Calculated properties

## BaSr2Nb4O8Te in P21/m, temperature: 300
Boltzmann equation in r²SCAN results
average κL at 300 K (BTE, r2SCAN): 7.99 W/m-K
300 K lattice thermal conductivity (LTC) in the lowest-κ direction from r2SCAN Boltzmann transport calculations: 1.43 W/m-K
κph anisotropy ratio (max/min, 300 K, r2SCAN-BTE): 7.92
r2SCAN Boltzmann-equation mean phonon linewidth relative to frequency at 300 K: 0.88 %
fractional contribution of intermode tunnelling to κph at T = 300 K from the phonon Boltzmann equation in r2SCAN: 3.73 %

## ThCoBi in F-43m, cubic, temperature: 300
Boltzmann equation in r²SCAN results
average κL at 300 K (BTE, r2SCAN): 11.92 W/m-K
300 K lattice thermal conductivity (LTC) in the lowest-κ direction from r2SCAN Boltzmann transport calculations: 11.92 W/m-K
κph anisotropy ratio (max/min, 300 K, r2SCAN-BTE): 1.00
r2SCAN Boltzmann-equation mean phonon linewidth relative to frequency at 300 K: 1.60 %
fractional contribution of intermode tunnelling to κph at T = 300 K from the phonon Boltzmann equation in r2SCAN: 2.00 %

## Sc2S3 in C2/m, temperature: 300
Boltzmann equation in r²SCAN results
average κL at 300 K (BTE, r2SCAN): 4.64 W/m-K
lattice thermal conductivity along the least conductive direction at 300 K (r2SCAN): 2.24 W/m-K
κL,max/κL,min (r2SCAN, 300 K): 3.3
mean fractional phonon linewidth ⟨Γ/ω⟩ at T = 300 K from r²SCAN: 1.6 %
fractional contribution of intermode tunnelling to κph at T = 300 K from the phonon Boltzmann equation in r2SCAN: 5.18 %

## CsInSb₂As₂ in C222₁, orthorhombic, temperature: 300
Boltzmann equation in r²SCAN+rVV10 results
average κL at 300 K (BTE, r2SCAN): 1.14 W/m-K
300 K lattice thermal conductivity (LTC) in the lowest-κ direction from r2SCAN Boltzmann transport calculations: 0.50 W/m-K
κph anisotropy ratio (max/min, 300 K, r2SCAN-BTE): 3.53
r2SCAN Boltzmann-equation mean phonon linewidth relative to frequency at 300 K: 1.39 %
fractional contribution of intermode tunnelling to κph at T = 300 K from the phonon Boltzmann equation in r2SCAN: 3.64 %